Simulation summary

Se8SiTa4 (space group F-43m, no. 216), (001) face, film thickness 5.2 Å / r2SCAN / ⟨d_NN⟩ 2.476 Å / film thickness (nucleus to nucleus) 3.547 Å / closest atom–atom distance 2.338 Å
Al3CuPt4 (space group Fmmm, no. 69), (100) face, film thickness 9.9 Å / r2SCAN / ⟨d_NN⟩ 2.570 Å / film thickness (nucleus to nucleus) 8.491 Å / closest atom–atom distance 2.447 Å
HfNbS8Zr2 (space group C2/m, no. 12), atomically thin sheet, 2L / r2SCAN+D3(BJ) / ⟨d_NN⟩ 2.516 Å / geometric thickness (center to center of the outermost atoms) 8.821 Å / mean interlayer d-spacing 5.868 Å
CoCu3Pt3 (space group R3m, no. 160), (11-20) face, film thickness 4.0 Å / PBEsol / ⟨d_NN⟩ 2.474 Å / film thickness (nucleus to nucleus) 2.712 Å / closest atom–atom distance 2.089 Å
CrTiCN (space group P4mm), (110) surface, 10.4 Å film / PBEsol (remark: doubtful) / ⟨d_NN⟩ 1.986 Å / film thickness (nucleus to nucleus) 8.497 Å / closest atom–atom distance 1.859 Å
IrPd5 (space group P-6m2, no. 187), (11-20) face, film thickness 5.5 Å / r2SCAN / ⟨d_NN⟩ 2.616 Å / film thickness (nucleus to nucleus) 4.112 Å / closest atom–atom distance 2.471 Å
Al4MoRu (space group Cmmm, no. 65), (010) face, film thickness 16.9 Å / PBEsol / ⟨d_NN⟩ 2.581 Å / film thickness (nucleus to nucleus) 15.24 Å / closest atom–atom distance 2.532 Å
double perovskite La2NiO6Pt, (010) face, film thickness 5.7 Å / r2SCAN / ⟨d_NN⟩ 1.977 Å / film thickness (nucleus to nucleus) 4.918 Å / closest atom–atom distance 1.755 Å
CuLaS2 (space group Pnma, no. 62), (100) face, film thickness 7.2 Å / HSE06 / ⟨d_NN⟩ 2.424 Å / film thickness (nucleus to nucleus) 5.668 Å / closest atom–atom distance 2.308 Å
CoO6SeSr (space group P312, no. 149), (11-20) face, film thickness 9.7 Å / r2SCAN / ⟨d_NN⟩ 1.826 Å / film thickness (nucleus to nucleus) 9.317 Å / closest atom–atom distance 1.632 Å
Se4Te2Zr3 (space group C2/m, no. 12), atomically thin sheet, 2L / r2SCAN+D3(BJ) / ⟨d_NN⟩ 2.726 Å / geometric thickness (center to center of the outermost atoms) 10.21 Å / mean interlayer d-spacing 6.476 Å
Mg3PdAl3Ge2 (space group P-62m), (10-10) surface, 11.7 Å film / r2SCAN / ⟨d_NN⟩ 2.613 Å / film thickness (nucleus to nucleus) 10.26 Å / closest atom–atom distance 2.518 Å
P2Zn (space group Pna2_1, no. 33), (100) face, film thickness 18.4 Å / HSE06 / ⟨d_NN⟩ 2.235 Å / film thickness (nucleus to nucleus) 16.70 Å / closest atom–atom distance 2.168 Å
Ga2LaPd2 (space group P4/nmm, no. 129), (100) face, film thickness 6.6 Å / r2SCAN / ⟨d_NN⟩ 2.610 Å / film thickness (nucleus to nucleus) 4.731 Å / closest atom–atom distance 2.437 Å
Ni3S2 (space group R32, no. 155), (0001) face, film thickness 7.0 Å / r2SCAN / ⟨d_NN⟩ 2.202 Å / film thickness (nucleus to nucleus) 6.026 Å / closest atom–atom distance 2.171 Å
Cu3Sn (space group Pm-3m, no. 221), (111) face, film thickness 4.4 Å / r2SCAN / ⟨d_NN⟩ 2.582 Å / film thickness (nucleus to nucleus) 2.729 Å / closest atom–atom distance 2.532 Å
BaSrAgBi (space group F-43m), (110) surface, 5.7 Å film / HSE06 / ⟨d_NN⟩ 3.407 Å / film thickness (nucleus to nucleus) 3.298 Å / closest atom–atom distance 3.344 Å
Mo5W4Zr (space group P4/mmm, no. 123), (110) face, film thickness 4.5 Å / r2SCAN / ⟨d_NN⟩ 2.556 Å / film thickness (nucleus to nucleus) 2.388 Å / closest atom–atom distance 2.485 Å
BiNOTh2 (space group I-4m2, no. 119), (100) face, film thickness 8.1 Å / PBEsol / ⟨d_NN⟩ 2.463 Å / film thickness (nucleus to nucleus) 6.112 Å / closest atom–atom distance 2.172 Å
Pb5S4Se2Sn (space group P-3m1, no. 164), (10-10) face, film thickness 3.6 Å / r2SCAN / ⟨d_NN⟩ 2.684 Å / film thickness (nucleus to nucleus) 4.917 Å / closest atom–atom distance 2.551 Å
CMoS (space group Cmc2_1, no. 36), (010) face, film thickness 20.2 Å / PBEsol / ⟨d_NN⟩ 1.869 Å / film thickness (nucleus to nucleus) 19.03 Å / closest atom–atom distance 1.682 Å
ordered Hf0.5Zr1.5S3 (space group C2/m, no. 12), (010) face, film thickness 21.3 Å / r2SCAN / ⟨d_NN⟩ 2.520 Å / film thickness (nucleus to nucleus) 19.96 Å / closest atom–atom distance 2.450 Å
Ca2CuFeO3S (space group P4/nmm, no. 129), (100) face, film thickness 3.7 Å / PBEsol / ⟨d_NN⟩ 2.060 Å / film thickness (nucleus to nucleus) 4.606 Å / closest atom–atom distance 1.853 Å
SbSc3Se2 (space group C2/c, no. 15), (010) face, film thickness 17.6 Å / r2SCAN / ⟨d_NN⟩ 2.729 Å / film thickness (nucleus to nucleus) 16.54 Å / closest atom–atom distance 2.601 Å
Al3Ge2Sc3Zn (space group P-62m, no. 189), (10-10) face, film thickness 17.6 Å / r2SCAN / ⟨d_NN⟩ 2.634 Å / film thickness (nucleus to nucleus) 16.25 Å / closest atom–atom distance 2.534 Å
BaGa2Ni (space group R-3m, no. 166), (11-20) face, film thickness 10.4 Å / r2SCAN / ⟨d_NN⟩ 2.657 Å / film thickness (nucleus to nucleus) 9.342 Å / closest atom–atom distance 2.370 Å
La2Sr (space group I4/mmm, no. 139), (110) face, film thickness 10.6 Å / r2SCAN / ⟨d_NN⟩ 3.652 Å / film thickness (nucleus to nucleus) 8.868 Å / closest atom–atom distance 3.494 Å
CoLaN3 (space group C2/m, no. 12), (010) face, film thickness 8.0 Å / r2SCAN / ⟨d_NN⟩ 1.634 Å / film thickness (nucleus to nucleus) 6.054 Å / closest atom–atom distance 1.173 Å
K2NaSbO4 (space group I-4), (100) surface, 6.1 Å film / PBEsol / ⟨d_NN⟩ 2.113 Å / film thickness (nucleus to nucleus) 4.724 Å / closest atom–atom distance 1.875 Å
CrAl12 (space group Im-3), (001) surface, 7.5 Å film / r2SCAN / ⟨d_NN⟩ 2.655 Å / film thickness (nucleus to nucleus) 6.318 Å / closest atom–atom distance 2.632 Å
C3Cr2NTi2 (space group R-3m, no. 166), (11-20) face, film thickness 5.9 Å / r2SCAN / ⟨d_NN⟩ 1.935 Å / film thickness (nucleus to nucleus) 4.477 Å / closest atom–atom distance 1.840 Å
Hg2MgSe5Zn2 (space group I-4m2, no. 119), (100) face, film thickness 6.2 Å / HSE06 / ⟨d_NN⟩ 2.509 Å / film thickness (nucleus to nucleus) 4.719 Å / closest atom–atom distance 2.429 Å